| Formula | Case | Functional | Remark | Leading-edge position of the O K-edge XAS at σ_abs = 0.25 Mb [eV] | Centroid energy of the O K-edge absorption spectrum between 528 and 548 eV [eV] | O K-edge XAS peak position (1st of 3 peaks) [eV] | Photon energy of O K-edge absorption peak 2 of 3 [eV] | O K-edge photoabsorption peak location (no. 3 of 3) [eV] |
|---|---|---|---|---|---|---|---|---|
| amorphous InGaZnO₄ | O atom (neighbours Ga at 1.89 Å (which has 4 O), Ga at 1.90 Å (4 O), In at 2.28 Å (6 O)), pristine structure from quench run 5, 1 eV line broadening, absolute energy scale set by the measured peak of ZnO | LAK with a full core hole on r2SCAN geometries | such values missed their lab check; a learned potential made the glass | 532.36 | 538.41 | 534.6 | 538.2 | 545.8 |